Simulation summary

orthorhombic P4Se3 (space group Pnma), constrained to the As4Se3 lattice by rVV10 -> calculated E_gap 1.50 eV